When SiFCH3* → CH3* + SiF* on HfSi(210) (Si-term., b < c < a) is calculated with optB88-vdW//rev-vdW-DF2 (remark: not checked against measurements), the energy of reaction with all species adsorbed separately is 0.93 eV.
When the etch step (*Si)2SiBr2 + HF(g) → (*Si)SiBr2F + *SiH (HF breaking the Si-Si back bond; once the site has reacted with 1 Br2) on Si(100)-(2×1), with one Br on each dimer atom (1.18 nm² cell) is calculated with r2SCAN+rVV10 (remark: includes the strain of a crowded layer; one ligand starts as a bridge to another atom), the equilibrium length of the product's new Si-F bond is 1.62 Å and the equilibrium length of the product's new Si-H bond is 1.50 Å.
We ran harmonic transition-state theory on r2SCAN+rVV10//rev-vdW-DF2 on the reaction CH3CH2CH2CH3* → CH3CH2CH2CH2* + H* on Ir(100) (remark: the same calculation in rev-vdW-DF2 missed its lab check on barriers) and found that its log10(k_1/s⁻¹), forward step, T = 200 °C is 9.7, its log10(k_1/s⁻¹), forward step, T = 300 °C is 10.2, its log10(k_1/s⁻¹), forward step, T = 400 °C is 10.5, its log10 of the site-normalized backward rate constant in s⁻¹ at unit coverages, 300 °C is 5.5 and its log10 γ at 300 °C, γ = reaction probability per gas-surface collision is -0.1.
When C_Hf defect near the interface between amorphous HfO2 and the amorphous SiO2 beneath it (within a-SiO2, 0.1 Å beyond interface 2, first shell of 7 O) is calculated with HSE (remark: one site in one model; a metastable level; includes a wider rearrangement of the stack; not converged with the cell's size; this method missed its lab check; includes rebonding), the vertical transition level relative to the a-HfO2 valence band maximum, q = -1 → 0 is 2.96 eV, the Franck-Condon shift in the final state of the -1 → 0 charge transition is 1.71 eV and the configuration coordinate displacement ΔQ for the 0/-1 transition is 17.5 amu^½ Å.
We ran r²SCAN on Mg at the coincidence interface of Ir(111) with Al-terminated α-Al2O3(0001) (substituting on the most open Ir site, one solute atom per 0.77 nm², matched at 3:1 surface cells, rotated by 30°, Al2O3 strained by -1.1% and -1.1%) (remark: not checked against measurements; an idealized interface, with no sites tried inside the Al2O3; the cell's two interfaces act on each other across the thin layer) and found that its energy of the segregated solute minus that of the solute on a substitutional site in bulk Ir is -0.53 eV.
When a C dangling bond (backed by three Si) near the interface of SiO2 on the polar faces of 4H-SiC (0.8 Å into the 4H-SiC from interface 2, the C face, (000-1), of 4H-SiC against SiO2, total charge +1, reaction: among the atoms of C-H + H in a bond of the channel, a step that breaks C-H and Si-H and forms C-H and C-Si) is calculated with HISS (remark: one path at one site in one model; the same calculation in HSE06 missed its lab check), the relative energy of the initial state, referenced to the neutral dangling bond, gas-phase H2 and a 4H-SiC VBM hole is -2.30 eV.
We ran one-shot HSE06 on r2SCAN+rVV10 orbitals and geometries on a Pca2_1 HfO2 (011) slab in vacuum (8 cation layers) (polar axis along c, 1 NH3 adsorbed on each surface per 37 Å² cell) (remark: not checked against measurements; the bare film is only metastable; it may have no barrier to the lower form; sensitive to the arrangement of H; only metastable) and found that its ionisation energy change ΔIE from the bare film (bulk band-edge reference, two-face average) is 0.31 eV.
When an O atom (bonded to 2 In and 1 Ga at 1.84 to 2.11 Å) in amorphous indium gallium zinc oxide with an atomic ratio of In:Ga:Zn = 3:2:1 (quenched structure 5, no defects) is calculated with r²SCAN (remark: such values missed their lab check; a learned potential made the glass), the C_Q(¹⁷O) is 5.15 MHz and the electric field gradient asymmetry parameter is 0.41.